With PBEsol, we obtain for corundum-type Ga₂O₃ a formation enthalpy of -2.0 eV atom⁻¹. Measurements on Ga2O3 (C2/m) find a formation enthalpy of -1080 kJ/mol (298 K).

With r2SCAN, we obtain for a (112̄0)-oriented surface of trigonal NiCuAl (#156) (4.0 Å slab) (remark: doubtful: it includes the strain energy of another functional's geometry) a γ_surf of 1.9 J m-2.